{"formula": "fluorite CaF2", "case": "P_F defect", "xc": "HSE06", "emission linewidth at 300 K for electron capture by the +2 charge state [eV]": 1.09}
{"formula": "loss of one F atom from adsorbed Ti(NH3)F4 to the N/Ti-terminated TiN(100) surface, leaving Ti(NH3)F3* and F*", "xc": "harmonic transition-state theory on rev-vdW-DF2", "remark": "this method missed its lab check on barriers; a lower minimum than the products' lies just after the saddle", "log10 of the backward rate constant in site⁻¹ s⁻¹ at 300 °C and unit coverages": 8.2}
{"formula": "Fe_2/graphene", "case": "lowest-energy 3D or upright configuration", "xc": "r²SCAN+rVV10", "shortest Fe-Fe bond length in the cluster [angstrom]": 2.11, "nearest-neighbour distance to surface C [angstrom]": 2.27, "cluster charge by Bader (QTAIM) partitioning [e]": 0.37, "net spin magnetization of the cluster by Hirshfeld partitioning [Bohr magnetons]": 6.2, "energy to detach the cluster from the support with its shape held frozen (positive if bound) [eV]": 1.11}
{"formula": "reaction chain-C6* → CCCC* + C2* on Si-terminated PtSi(011) (axes b < a < c)", "case": "chain-C6: a chain of bare carbon atoms", "xc": "r²SCAN+rVV10//rev-vdW-DF2", "remark": "the same calculation in rev-vdW-DF2 missed its lab check", "barrier height from the adsorbed reactant to the transition state [eV]": 1.95}